Relaxed structures from a DFT study of these cases:
- Au on Si's site with added H near the interface of Si4O5N2 on Si(001)
- Au on Si's site near the interface of Si4O5N2 on Si(001)

They can include metastable forms and reference structures, such as a clean host or a free molecule. Learned potentials proposed many of the starting structures, and made any amorphous part.

A periodic cell (AuH7N22O54Si153, charge +2), relaxed in HSE06:
237
Lattice="11.5491 0 0 0 11.5491 0 -0.5436 -0.5228 28.8671" pbc="T T T"
O 10.913 7.273 0.165
O 0.393 11.337 0.324
O 3.306 11.308 0.347
Si 10.302 11.407 0.508
Si 9.297 3.825 0.563
O 5.16 6.019 0.611
Si 4.946 11.24 0.626
Si 2.197 3.555 0.661
Si 4.577 7.526 0.672
Si 5.184 3.28 0.822
Si 9.47 7.432 0.994
Si 2.276 7.566 1.027
Si 1.847 11.336 1.127
Si 9.566 1.776 1.814
O 5.546 8.058 1.87
Si 5.472 5.223 2.044
Si 1.799 5.509 2.039
Si 9.556 9.561 1.958
Si 5.486 1.449 2.13
Si 1.845 1.815 2.233
Si 9.382 5.5 2.222
Si 5.534 9.652 2.293
Si 1.819 9.403 2.381
Si 7.588 1.701 3.251
Si 11.358 1.841 3.402
Si 11.402 5.538 3.423
Si 7.398 5.583 3.415
Si 7.622 9.633 3.382
Si 3.652 5.545 3.511
Si 11.338 9.434 3.507
Si 3.703 1.707 3.626
Si 3.688 9.552 3.74
Si 7.503 3.622 4.723
Si 7.504 7.59 4.692
Si 7.588 -0.085 4.804
Si 11.382 3.678 4.849
Si 11.359 7.476 4.801
Si 11.368 11.428 4.767
Si 3.705 3.665 4.91
Si 3.702 7.497 4.869
Si 3.645 11.432 5.048
Si 9.421 3.668 6.146
Si 9.412 7.505 6.119
Si 5.653 3.647 6.199
Si 1.747 3.659 6.22
Si 1.737 7.51 6.172
Si 5.649 7.533 6.169
Si 1.665 11.415 6.237
Si 5.667 11.406 6.204
Si 9.483 11.42 6.173
Si 5.658 5.6 7.527
Si 9.428 5.598 7.512
Si 1.714 9.454 7.51
Si 5.629 9.46 7.527
Si 9.454 9.455 7.482
Si 5.634 1.742 7.575
Si 1.724 1.756 7.595
Si 9.461 1.758 7.556
Si 1.747 5.602 7.556
Si 3.657 9.472 8.834
Si 3.683 1.739 8.89
Si 7.54 1.735 8.925
Si 11.369 1.76 8.943
Si 3.705 5.593 8.878
Si 7.549 5.587 8.914
Si 11.357 5.599 8.9
Si 7.552 9.463 8.882
Si 11.366 9.464 8.88
Si 3.688 3.65 10.241
Si 7.574 7.542 10.223
Si -0.179 7.563 10.235
Si 3.671 7.561 10.192
Si 3.67 11.359 10.237
Si -0.179 3.673 10.275
Si 7.529 3.652 10.257
Si -0.182 11.358 10.291
Si 7.544 11.356 10.291
Si 5.61 7.577 11.513
Si 5.565 -0.178 11.622
Si 1.768 3.635 11.603
Si 5.602 3.636 11.603
Si 9.437 3.634 11.601
Si 1.766 7.502 11.595
Si 9.476 7.592 11.616
Si 1.787 -0.169 11.652
Si 9.458 -0.157 11.68
Si 5.564 5.649 12.804
Si 9.494 5.603 12.826
Si 1.741 5.554 12.937
Si 1.712 1.744 13.04
Si 5.569 1.717 13.01
Si 9.43 1.766 13.05
Si 1.771 9.408 12.96
Si 5.661 9.428 12.956
Si 9.455 9.489 13.052
Si 7.525 5.771 14.015
Si -0.211 5.437 14.246
Si 3.704 5.613 14.23
Si -0.206 1.718 14.436
Si 7.467 1.727 14.39
Si 3.647 1.792 14.385
Si -0.109 9.422 14.428
Au 3.808 9.504 14.482
Si 7.523 9.633 14.527
Si 7.342 3.877 15.281
Si -0.121 7.357 15.531
Si 7.561 7.542 15.554
Si 3.599 3.79 15.738
Si -0.193 -0.211 15.814
Si -0.28 3.627 15.834
Si 3.756 7.292 15.872
H 3.128 10.155 15.998
Si 7.59 0.005 16.071
Si 3.625 0.144 16.069
Si 9.058 3.876 16.775
Si 5.612 4.441 16.789
Si 9.492 7.089 16.789
Si 1.675 6.897 16.948
Si 5.853 6.815 16.951
H 1.358 1.88 17.12
Si 1.698 4.358 17.083
Si 1.596 0.407 17.151
Si 5.577 0.01 17.397
N 9.295 5.443 17.425
Si 9.672 -0.018 17.502
O 8.29 2.782 17.798
O 1.413 7.885 18.223
O 5.347 10.148 18.239
O 6.027 3.972 18.327
N 9.749 7.657 18.412
O 10.253 1.129 18.549
N 5.654 1.386 18.484
O 6.326 6.99 18.494
O 9.452 10.246 18.451
O 1.989 3.732 18.569
Si 6.9 2.635 18.651
Si 9.695 6.033 18.968
Si 1.83 0.004 19.442
Si 9.373 8.959 19.432
O 11.135 5.489 19.464
N 3.55 -0.064 19.631
O 3.417 8.703 19.584
Si 4.418 9.978 19.594
Si 1.812 8.412 19.704
Si 4.531 1.359 19.843
Si 7.145 7.09 19.911
N 1.032 1.538 20.019
N 7.789 8.698 20.029
Si 10.854 1.345 20.074
Si 1.919 3.082 20.072
N 8.483 5.949 20.138
N 1.185 10.024 20.066
O 7.389 2.364 20.15
N 3.477 2.56 20.604
O 1.347 7.143 20.674
O 10.376 9.043 20.748
O 7.543 -0.267 20.835
Si 0.435 5.747 20.834
O 5.409 9.742 20.838
O 10.601 0.001 20.916
O 10.115 2.508 20.918
H 6.112 6.857 20.92
O 1.323 4.348 20.98
Si 7.012 9.775 21.102
Si -0.107 10.206 21.2
Si 7.035 1.217 21.274
N 5.355 1.191 21.378
Si 9.009 5.673 21.756
N 10.742 5.907 22.037
H 2.889 0.554 22.104
Si 3.869 1.642 22.117
O 8.625 4.181 22.233
Si 9.239 2.695 22.298
O 7.977 1.686 22.492
O 8.073 6.727 22.544
O 7.312 9.29 22.623
O 0.54 10.374 22.678
Si 7.213 7.835 23.336
O 5.628 7.452 23.372
O 10.166 2.457 23.583
O 3.943 2.063 23.681
Si 10.953 6.18 23.735
H 1.205 4.699 23.755
O 10.801 7.757 24.096
Si 1.004 10.895 24.177
H 7.071 4.377 24.347
N 0.845 5.46 24.312
O 3.224 8.095 24.349
O 2.506 -0.05 24.371
O 9.622 5.554 24.436
O 0.041 0.553 24.62
Si 4.702 7.517 24.699
Si 3.575 1.041 24.939
N 7.821 7.755 24.931
Si 10.482 1.667 24.956
N 0.88 9.491 25.138
N 7.105 4.956 25.172
Si 8.373 6.095 25.319
O 4.903 0.261 25.432
O 4.605 6.031 25.374
Si 10.908 8.762 25.37
O 9.785 9.913 25.462
O 9.207 0.92 25.616
Si 2.193 8.498 25.554
N 5.371 8.617 25.84
O 11.011 2.774 25.991
Si 1.341 5.544 25.966
N 7.267 10.554 26.042
Si 7.051 8.834 26.053
O 3.032 1.949 26.157
Si 5.732 5.148 26.17
O 1.798 7.071 26.213
Si 8.895 11.018 26.26
O 2.468 4.466 26.394
Si 5.921 -0.085 26.662
O 10.891 7.915 26.74
O 2.951 9.361 26.677
N 5.093 3.679 26.802
N 8.872 6.163 26.938
Si 3.399 3.294 27.018
N -0.002 5.249 27.01
Si 4.447 9.094 27.189
O 6.469 1.296 27.308
Si -0.402 3.612 27.355
O 6.297 6.03 27.423
Si 10.46 6.509 27.427
O 7.45 8.378 27.565
Si 6.067 2.75 27.927
Si 7.628 6.793 27.942
N 5.092 10.534 27.892
O 9.221 11.015 27.853
O 0.703 2.839 28.23
O 9.871 3.585 28.311
O 4.377 7.899 28.258
O 7.416 3.425 28.506
H 1.211 7.272 28.539
N 3.183 2.995 28.736

A periodic cell (AuH7N22O54Si153, charge +1, net moment 1 μB), relaxed in HSE06:
237
Lattice="11.5491 0 0 0 11.5491 0 -0.5436 -0.5228 28.8671" pbc="T T T"
O 10.914 7.29 0.168
O 3.295 11.334 0.336
O 0.387 11.365 0.321
Si 10.296 11.427 0.511
Si 9.296 3.841 0.57
O 5.14 6.04 0.608
Si 4.935 11.256 0.623
Si 2.195 3.571 0.661
Si 4.565 7.549 0.672
Si 5.182 3.296 0.83
Si 9.47 7.455 0.998
Si 2.265 7.599 1.03
Si 1.84 11.364 1.128
Si 9.557 1.797 1.82
O 5.535 8.081 1.868
Si 5.459 5.247 2.043
Si 1.79 5.537 2.03
Si 9.548 9.587 1.961
Si 5.473 1.464 2.133
Si 1.835 1.841 2.238
Si 9.372 5.523 2.222
Si 5.52 9.676 2.292
Si 1.809 9.437 2.386
Si 7.573 1.731 3.253
Si 11.346 1.876 3.412
Si 7.382 5.618 3.409
Si 11.394 5.574 3.421
Si 7.609 9.667 3.382
Si 3.639 5.576 3.509
Si 11.327 9.472 3.515
Si 3.692 1.737 3.632
Si 3.677 9.586 3.744
Si 7.481 3.662 4.717
Si 7.486 7.625 4.691
Si 11.349 -0.081 4.779
Si 7.57 -0.05 4.809
Si 11.342 7.513 4.803
Si 3.688 3.701 4.911
Si 11.365 3.724 4.852
Si 3.686 7.53 4.87
Si 3.628 -0.083 5.056
Si 9.393 3.725 6.14
Si 9.392 7.551 6.12
Si 1.649 -0.091 6.248
Si 5.649 -0.103 6.213
Si 9.461 -0.081 6.184
Si 1.731 3.703 6.223
Si 5.637 3.69 6.202
Si 1.72 7.55 6.174
Si 5.631 7.572 6.171
Si 9.438 1.828 7.549
Si 5.636 5.644 7.535
Si 9.391 5.65 7.52
Si 1.689 9.492 7.516
Si 5.606 9.498 7.533
Si 9.425 9.499 7.488
Si 1.704 1.808 7.6
Si 5.616 1.79 7.58
Si 1.726 5.646 7.562
Si 3.633 9.519 8.841
Si 3.665 1.792 8.895
Si 7.528 1.806 8.926
Si 11.34 1.816 8.938
Si 3.684 5.646 8.889
Si 11.326 5.634 8.893
Si 7.513 5.661 8.94
Si 7.523 9.515 8.893
Si 11.336 9.505 8.88
Si 3.64 -0.134 10.234
Si 3.634 7.614 10.211
Si 11.321 7.591 10.221
Si 7.536 -0.124 10.28
Si 11.34 -0.132 10.268
Si -0.191 3.723 10.289
Si 3.671 3.707 10.251
Si 7.509 3.722 10.272
Si 7.509 7.619 10.275
Si 1.738 -0.125 11.621
Si 5.56 -0.053 11.587
Si 1.761 3.683 11.628
Si 9.423 3.661 11.614
Si 5.583 3.752 11.621
Si 1.701 7.531 11.574
Si 9.441 7.608 11.623
Si 5.53 7.705 11.594
Si 9.446 -0.146 11.673
Si 9.461 5.622 12.851
Si 5.516 5.758 12.862
Si 1.74 9.463 12.896
Si 1.734 1.771 13.04
Si 5.57 1.826 12.995
Si 9.436 1.768 13.041
Si 1.724 5.613 12.961
Si 5.631 9.653 12.996
Si 9.44 9.493 13.059
Si 7.495 5.791 14.052
Si -0.232 5.423 14.258
Si 3.661 5.757 14.309
Si -0.192 1.69 14.422
Si 7.481 1.731 14.369
Si 3.675 1.894 14.395
Si -0.118 9.393 14.402
Au 3.664 9.566 14.417
Si 7.516 9.643 14.537
Si 7.321 3.86 15.282
Si -0.129 7.334 15.547
Si 7.495 7.551 15.606
Si 3.578 3.87 15.739
Si -0.156 -0.253 15.793
Si 3.821 0.048 15.811
Si -0.298 3.574 15.826
Si 7.639 0.002 16.057
H 3.473 8.802 16.14
Si 3.678 7.259 16.169
Si 9.049 3.854 16.759
Si 5.622 4.407 16.802
Si 9.466 7.072 16.788
Si 1.78 0.144 17.012
H 1.748 1.648 16.974
Si 1.575 6.743 17.048
Si 5.817 6.736 17.024
Si 1.639 4.293 17.09
Si 5.615 -0.029 17.342
N 9.294 5.417 17.426
Si 9.709 -0.058 17.475
O 8.293 2.747 17.78
O 5.349 10.107 18.183
O 6.022 3.913 18.344
O 1.314 7.786 18.289
N 9.758 7.623 18.414
O 9.475 10.214 18.443
O 10.258 1.098 18.527
N 5.671 1.323 18.47
O 1.981 3.626 18.548
Si 6.907 2.583 18.632
O 6.333 6.915 18.557
Si 9.712 6.001 18.965
Si 1.861 -0.078 19.373
Si 9.395 8.929 19.427
O 11.15 5.456 19.473
O 3.412 8.651 19.526
Si 4.43 9.921 19.539
N 3.572 -0.121 19.617
Si 1.811 8.347 19.718
Si 4.549 1.299 19.824
Si 7.174 7.047 19.938
Si 10.875 1.292 20.04
N 1.053 1.447 19.952
Si 1.927 3.001 20.047
N 7.814 8.659 20.027
O 7.415 2.311 20.13
N 1.204 9.971 20.065
N 8.513 5.914 20.153
N 3.486 2.496 20.589
O 1.388 7.079 20.722
O 10.397 9.007 20.748
O 7.553 -0.314 20.824
Si 0.458 5.688 20.841
O 5.418 9.681 20.788
O 10.606 -0.04 20.897
O 10.16 2.465 20.903
O 1.327 4.269 20.964
H 6.166 6.835 20.977
Si 7.016 9.731 21.08
Si -0.088 10.177 21.19
Si 7.056 1.174 21.256
N 5.376 1.149 21.366
Si 9.034 5.632 21.762
N 10.766 5.862 22.049
H 2.924 0.492 22.103
Si 3.887 1.595 22.098
O 8.652 4.136 22.228
Si 9.271 2.651 22.274
O 8.011 1.638 22.468
O 8.1 6.681 22.569
O 7.303 9.251 22.608
O 0.547 10.371 22.675
Si 7.222 7.8 23.329
O 5.637 7.416 23.377
O 10.191 2.427 23.57
O 3.949 2.043 23.659
Si 10.965 6.162 23.74
H 1.238 4.706 23.765
O 10.802 7.743 24.091
Si 1.013 10.886 24.172
N 0.86 5.457 24.325
O 3.23 8.081 24.349
O 2.514 -0.06 24.375
H 7.081 4.366 24.36
O 9.64 5.538 24.456
O 0.055 0.542 24.638
Si 4.709 7.505 24.701
Si 3.583 1.038 24.93
N 7.827 7.746 24.928
Si 10.493 1.658 24.955
N 0.884 9.478 25.129
N 7.113 4.952 25.181
Si 8.383 6.088 25.324
O 4.913 0.265 25.428
O 4.609 6.025 25.387
Si 10.912 8.753 25.361
O 9.789 9.905 25.462
O 9.213 0.913 25.608
Si 2.2 8.492 25.552
N 5.376 8.617 25.833
O 11.004 2.775 25.99
Si 1.348 5.545 25.978
Si 7.055 8.832 26.043
N 7.27 10.554 26.036
O 3.041 1.954 26.145
Si 5.74 5.145 26.18
O 1.81 7.071 26.225
Si 8.899 11.014 26.258
O 2.475 4.466 26.399
Si 5.927 -0.082 26.662
O 10.897 7.911 26.734
O 2.958 9.368 26.664
N 5.099 3.677 26.805
N 8.876 6.165 26.945
Si 3.405 3.292 27.02
N 0.002 5.25 27.017
Si 4.452 9.101 27.183
O 6.472 1.297 27.312
Si -0.402 3.612 27.356
O 6.303 6.031 27.43
Si 10.464 6.511 27.433
O 7.453 8.383 27.556
Si 6.07 2.751 27.936
Si 7.632 6.801 27.945
N 5.091 10.541 27.888
O 9.218 11.022 27.851
O 0.708 2.839 28.224
O 4.377 7.905 28.249
O 9.875 3.591 28.317
O 7.42 3.432 28.501
H 1.204 7.314 28.541
N 3.183 3.001 28.735

A periodic cell (AuH7N22O54Si153), relaxed in HSE06:
237
Lattice="11.5491 0 0 0 11.5491 0 -0.5436 -0.5228 28.8671" pbc="T T T"
O 10.912 7.286 0.166
O 3.287 11.322 0.33
O 0.381 11.356 0.318
Si 10.289 11.422 0.511
Si 9.294 3.834 0.571
O 5.132 6.032 0.604
Si 4.927 11.248 0.624
Si 2.191 3.566 0.663
Si 4.558 7.541 0.669
Si 5.179 3.29 0.833
Si 9.468 7.449 0.999
Si 2.259 7.592 1.032
Si 1.833 11.356 1.127
Si 9.551 1.789 1.82
O 5.532 8.075 1.858
Si 5.452 5.244 2.043
Si 1.783 5.529 2.033
Si 9.54 9.581 1.962
Si 5.463 1.456 2.13
Si 1.828 1.833 2.236
Si 9.366 5.517 2.222
Si 5.513 9.668 2.293
Si 1.801 9.43 2.388
Si 7.562 1.719 3.25
Si 11.34 1.866 3.414
Si 7.374 5.611 3.408
Si 11.387 5.565 3.424
Si 7.6 9.657 3.384
Si 3.633 5.567 3.512
Si 11.319 9.464 3.518
Si 3.684 1.726 3.633
Si 3.67 9.574 3.746
Si 7.465 3.648 4.708
Si 7.476 7.615 4.693
Si 7.559 -0.059 4.81
Si 11.332 7.504 4.807
Si 11.34 11.458 4.784
Si 3.679 3.69 4.912
Si 11.353 3.714 4.854
Si 3.677 7.519 4.874
Si 3.619 11.455 5.057
Si 9.371 3.709 6.13
Si 9.379 7.54 6.123
Si 9.448 -0.091 6.186
Si 1.721 3.691 6.224
Si 5.626 3.677 6.203
Si 1.71 7.54 6.18
Si 5.622 7.561 6.177
Si 5.639 11.434 6.218
Si 1.641 -0.103 6.253
Si 9.42 1.82 7.547
Si 5.625 5.629 7.539
Si 9.367 5.628 7.51
Si 1.678 9.481 7.525
Si 5.593 9.488 7.542
Si 9.41 9.488 7.492
Si 1.693 1.797 7.604
Si 5.604 1.779 7.585
Si 1.715 5.633 7.565
Si 3.653 1.776 8.903
Si 7.514 1.794 8.933
Si 11.321 1.804 8.933
Si 3.675 5.636 8.895
Si 11.298 5.605 8.875
Si 7.499 5.655 8.947
Si 3.621 9.506 8.853
Si 7.509 9.506 8.903
Si 11.317 9.49 8.881
Si 3.617 7.598 10.224
Si 11.282 7.552 10.192
Si 3.621 -0.147 10.25
Si 7.516 -0.132 10.294
Si 11.325 -0.138 10.264
Si 3.664 3.693 10.256
Si 7.503 3.713 10.276
Si 11.354 3.704 10.291
Si 7.478 7.612 10.29
Si 1.644 7.48 11.529
Si 1.706 -0.174 11.62
Si 5.543 -0.061 11.606
Si 1.758 3.648 11.641
Si 9.42 3.649 11.618
Si 5.578 3.751 11.625
Si 9.42 7.599 11.621
Si 5.507 7.725 11.625
Si 9.434 -0.161 11.673
Si 1.737 9.376 12.846
Si 9.456 5.613 12.852
Si 5.509 5.758 12.864
Si 1.752 1.728 13.05
Si 5.564 1.829 13.003
Si 9.444 1.753 13.044
Si 1.722 5.593 12.954
Si 9.428 9.482 13.069
Si 5.593 9.667 13.057
Si 7.49 5.783 14.057
Si -0.232 5.416 14.257
Si 3.658 5.772 14.315
Au 3.552 9.785 14.329
Si -0.179 1.674 14.426
Si 7.486 1.726 14.368
Si 3.689 1.905 14.431
Si -0.118 9.38 14.354
Si 7.51 9.645 14.528
Si 7.327 3.851 15.291
Si -0.123 7.339 15.533
Si 7.494 7.553 15.603
Si 3.583 3.887 15.728
Si -0.109 -0.281 15.784
Si 3.93 0.057 15.823
Si -0.285 3.567 15.827
H 3.569 8.8 16.033
Si 7.663 0.002 16.061
Si 3.687 7.282 16.147
Si 9.064 3.854 16.762
Si 5.628 4.411 16.806
Si 9.473 7.077 16.772
Si 1.845 0.149 16.981
H 1.753 1.651 16.967
Si 5.813 6.737 17.017
Si 1.593 6.756 17.03
Si 1.651 4.309 17.082
Si 5.65 0.003 17.366
N 9.306 5.423 17.42
Si 9.745 -0.06 17.453
O 8.315 2.768 17.812
O 5.388 10.131 18.209
O 1.327 7.793 18.283
O 6.033 3.927 18.356
N 9.763 7.631 18.405
O 9.493 10.227 18.443
O 10.285 1.1 18.514
N 5.713 1.338 18.515
O 1.998 3.645 18.547
O 6.337 6.93 18.554
Si 6.928 2.608 18.659
Si 9.721 6.012 18.953
Si 1.883 -0.066 19.347
Si 9.408 8.939 19.415
O 11.157 5.467 19.473
O 3.43 8.666 19.527
Si 4.45 9.937 19.544
N 3.592 -0.107 19.633
Si 1.828 8.359 19.704
Si 4.571 1.311 19.838
N 1.073 1.458 19.944
Si 7.184 7.062 19.925
Si 10.896 1.298 20.024
Si 1.942 3.012 20.039
N 7.829 8.673 20.027
N 8.524 5.927 20.147
N 1.221 9.983 20.052
O 7.428 2.349 20.167
N 3.499 2.51 20.599
O 1.4 7.091 20.717
O 10.412 9.014 20.74
O 7.56 -0.3 20.837
Si 0.472 5.7 20.832
O 5.428 9.687 20.804
O 10.626 -0.029 20.892
O 10.177 2.467 20.896
O 1.339 4.282 20.963
H 6.186 6.851 20.975
Si 7.028 9.741 21.08
Si -0.071 10.184 21.173
Si 7.065 1.19 21.27
N 5.386 1.164 21.392
Si 9.046 5.637 21.75
N 10.777 5.87 22.045
H 2.926 0.506 22.111
Si 3.89 1.608 22.104
O 8.673 4.14 22.224
Si 9.288 2.653 22.265
O 8.03 1.642 22.482
O 8.111 6.675 22.575
O 7.317 9.251 22.609
O 0.557 10.37 22.667
Si 7.231 7.799 23.323
O 5.644 7.415 23.375
O 10.209 2.43 23.564
O 3.944 2.052 23.671
H 1.266 4.733 23.747
Si 10.968 6.161 23.735
O 10.8 7.741 24.09
Si 1.016 10.881 24.164
N 0.863 5.457 24.325
O 3.233 8.071 24.346
O 2.516 -0.064 24.378
H 7.089 4.362 24.357
O 9.649 5.534 24.462
O 0.057 0.534 24.639
Si 4.715 7.501 24.697
Si 3.582 1.038 24.931
Si 10.496 1.654 24.948
N 7.829 7.743 24.926
N 0.886 9.473 25.123
N 7.118 4.946 25.179
Si 8.387 6.086 25.32
O 4.911 0.262 25.43
O 4.616 6.019 25.381
Si 10.913 8.75 25.359
Si 2.201 8.487 25.547
O 9.791 9.902 25.463
O 9.214 0.909 25.599
N 5.377 8.612 25.831
O 11.002 2.767 25.991
Si 1.349 5.541 25.977
Si 7.056 8.828 26.041
N 7.269 10.55 26.036
O 3.04 1.948 26.152
Si 5.744 5.138 26.177
O 1.814 7.067 26.226
Si 8.899 11.013 26.255
O 2.477 4.464 26.398
Si 5.924 -0.089 26.663
O 10.9 7.907 26.731
O 2.96 9.366 26.656
N 5.099 3.672 26.805
N 8.877 6.163 26.943
Si 3.404 3.288 27.023
N 0.001 5.246 27.014
Si 4.451 9.093 27.181
O 6.469 1.29 27.315
Si -0.403 3.608 27.355
O 6.304 6.025 27.427
Si 10.464 6.507 27.431
O 7.452 8.378 27.555
O 9.216 11.023 27.848
Si 6.067 2.745 27.94
Si 7.633 6.795 27.945
N 5.089 10.532 27.888
O 0.708 2.836 28.221
O 4.368 7.894 28.241
O 9.875 3.588 28.318
O 7.42 3.425 28.497
H 1.2 7.304 28.541
N 3.18 2.998 28.736

A periodic cell (AuH7N22O54Si153, charge -1, net moment 1 μB), relaxed in HSE06:
237
Lattice="11.5491 0 0 0 11.5491 0 -0.5436 -0.5228 28.8671" pbc="T T T"
O 10.911 7.286 0.162
O 3.291 11.316 0.327
O 0.385 11.352 0.314
Si 10.293 11.418 0.514
Si 9.297 3.832 0.571
O 5.136 6.031 0.601
Si 4.931 11.247 0.626
Si 2.193 3.567 0.663
Si 4.562 7.54 0.668
Si 5.18 3.291 0.832
Si 9.469 7.448 1
Si 2.265 7.589 1.034
Si 1.837 11.352 1.126
Si 9.558 1.786 1.821
O 5.546 8.076 1.848
Si 5.458 5.243 2.043
Si 1.79 5.527 2.035
Si 9.547 9.578 1.967
Si 5.47 1.456 2.128
Si 1.836 1.829 2.232
Si 9.372 5.514 2.222
Si 5.521 9.666 2.294
Si 1.808 9.428 2.389
Si 7.569 1.716 3.252
Si 11.351 1.859 3.411
Si 7.38 5.606 3.409
Si 11.395 5.561 3.426
Si 7.607 9.654 3.389
Si 3.641 5.563 3.514
Si 11.329 9.458 3.522
Si 3.69 1.722 3.633
Si 3.679 9.569 3.747
Si 7.475 3.645 4.712
Si 7.486 7.61 4.699
Si 7.57 -0.062 4.814
Si 11.344 7.498 4.811
Si 11.353 11.453 4.785
Si 3.689 3.685 4.914
Si 11.37 3.705 4.85
Si 3.687 7.515 4.878
Si 3.63 11.451 5.059
Si 9.392 3.7 6.124
Si 9.392 7.534 6.127
Si 9.462 -0.097 6.187
Si 1.734 3.684 6.229
Si 5.636 3.671 6.207
Si 1.722 7.534 6.186
Si 5.632 7.556 6.183
Si 5.649 11.429 6.223
Si 1.654 -0.11 6.258
Si 9.436 1.817 7.546
Si 5.638 5.622 7.544
Si 9.393 5.613 7.504
Si 1.694 9.475 7.533
Si 5.606 9.482 7.549
Si 9.426 9.484 7.495
Si 1.708 1.79 7.612
Si 5.615 1.773 7.592
Si 1.731 5.625 7.571
Si 3.667 1.761 8.917
Si 7.533 1.782 8.932
Si 11.334 1.798 8.938
Si 3.688 5.633 8.905
Si 7.528 5.631 8.932
Si 11.317 5.609 8.884
Si 3.636 9.499 8.865
Si 7.528 9.497 8.905
Si 11.333 9.488 8.888
Si 3.643 7.592 10.239
Si 11.318 7.555 10.211
Si 3.641 -0.159 10.273
Si 7.522 -0.137 10.297
Si 11.344 -0.14 10.274
Si -0.184 3.703 10.293
Si 3.674 3.686 10.261
Si 7.51 3.699 10.277
Si 7.518 7.58 10.263
Si 1.719 -0.176 11.639
Si 5.568 -0.12 11.625
Si 9.428 3.644 11.618
Si 1.765 3.657 11.646
Si 5.585 3.718 11.637
Si 1.676 7.526 11.562
Si 9.443 7.602 11.621
Si 5.575 7.696 11.59
Si 9.445 -0.171 11.673
Si 9.467 5.614 12.848
Si 5.523 5.743 12.849
Si 1.76 9.41 12.918
Si 9.442 1.746 13.042
Si 5.551 1.786 13.01
Si 1.734 5.61 12.95
Si 5.614 9.577 13.044
Si 1.753 1.737 13.052
Si 9.439 9.479 13.085
Si 7.498 5.774 14.052
Si -0.223 5.428 14.255
Si 3.671 5.785 14.309
Si -0.118 9.396 14.349
Au 3.616 9.776 14.336
Si -0.184 1.681 14.426
Si 7.48 1.714 14.364
Si 3.675 1.9 14.448
Si 7.519 9.632 14.493
Si 7.33 3.84 15.282
Si -0.118 7.355 15.53
Si 7.501 7.553 15.591
Si 3.583 3.897 15.714
Si -0.135 -0.271 15.792
Si 3.808 0.058 15.85
Si -0.281 3.58 15.823
H 3.6 8.831 16.035
Si 7.62 -0.013 16.05
Si 3.703 7.309 16.122
Si 9.062 3.853 16.758
Si 5.629 4.412 16.792
Si 9.474 7.077 16.762
Si 1.78 0.244 17.012
Si 5.814 6.735 16.998
Si 1.609 6.776 17.015
H 1.572 1.729 17.061
Si 1.657 4.328 17.077
Si 5.582 0.017 17.333
Si 9.709 -0.05 17.448
N 9.3 5.423 17.419
O 8.309 2.771 17.814
O 5.358 10.147 18.208
O 6.028 3.932 18.349
O 1.326 7.8 18.281
N 9.752 7.635 18.403
O 9.478 10.235 18.447
O 10.262 1.101 18.525
N 5.696 1.342 18.512
O 6.33 6.931 18.544
Si 6.914 2.608 18.649
O 1.987 3.677 18.559
Si 9.71 6.016 18.948
Si 1.857 -0.042 19.349
Si 9.395 8.944 19.408
O 11.143 5.471 19.478
O 3.415 8.678 19.545
Si 4.43 9.953 19.542
N 3.567 -0.093 19.646
Si 1.812 8.374 19.699
Si 4.555 1.321 19.829
Si 7.171 7.067 19.912
Si 10.877 1.31 20.029
N 1.051 1.485 19.973
Si 1.927 3.031 20.043
N 7.815 8.677 20.025
N 8.513 5.933 20.146
N 1.202 9.996 20.053
O 7.412 2.353 20.163
N 3.486 2.525 20.6
O 1.38 7.109 20.721
O 10.392 9.024 20.742
O 7.55 -0.293 20.843
Si 0.461 5.714 20.829
O 5.414 9.7 20.803
O 10.612 -0.014 20.908
O 10.151 2.478 20.901
O 1.332 4.302 20.977
H 6.179 6.855 20.969
Si 7.013 9.748 21.072
Si -0.088 10.193 21.169
Si 7.046 1.197 21.263
N 5.369 1.169 21.389
Si 9.034 5.644 21.744
N 10.764 5.877 22.046
H 2.903 0.523 22.114
Si 3.875 1.618 22.096
O 8.658 4.152 22.235
Si 9.264 2.661 22.266
O 8.003 1.654 22.484
O 8.105 6.679 22.582
O 7.302 9.256 22.605
O 0.542 10.368 22.67
Si 7.222 7.806 23.317
O 5.636 7.415 23.376
O 10.184 2.432 23.568
O 3.936 2.057 23.669
H 1.29 4.774 23.723
Si 10.96 6.165 23.73
O 10.792 7.746 24.09
Si 1.007 10.884 24.158
H 7.081 4.375 24.35
N 0.856 5.462 24.322
O 3.227 8.074 24.346
O 2.507 -0.061 24.38
O 9.648 5.539 24.47
O 0.048 0.537 24.636
Si 4.709 7.504 24.697
Si 3.576 1.042 24.925
Si 10.488 1.657 24.946
N 7.822 7.749 24.924
N 0.881 9.477 25.124
N 7.114 4.951 25.177
Si 8.382 6.093 25.317
O 4.905 0.264 25.427
O 4.611 6.023 25.384
Si 10.908 8.753 25.357
Si 2.196 8.49 25.547
O 9.786 9.905 25.464
O 9.21 0.912 25.608
N 5.371 8.617 25.829
O 11.002 2.768 25.989
Si 1.345 5.544 25.972
Si 7.051 8.831 26.039
N 7.265 10.553 26.035
O 3.038 1.951 26.15
Si 5.741 5.142 26.177
O 1.811 7.069 26.226
Si 8.895 11.014 26.259
O 2.474 4.466 26.395
Si 5.918 -0.086 26.66
O 10.897 7.91 26.73
O 2.955 9.368 26.656
N 5.097 3.675 26.803
N 8.872 6.169 26.94
Si 3.402 3.291 27.021
N -0.003 5.248 27.008
Si 4.447 9.096 27.181
O 6.464 1.294 27.31
Si -0.404 3.609 27.352
O 6.303 6.028 27.427
Si 10.46 6.509 27.427
O 7.446 8.381 27.553
Si 6.066 2.748 27.939
Si 7.631 6.8 27.946
N 5.087 10.534 27.886
O 9.214 11.017 27.851
O 0.71 2.841 28.219
O 4.364 7.892 28.235
O 9.873 3.588 28.311
O 7.422 3.423 28.494
H 1.207 7.298 28.543
N 3.182 2.999 28.733
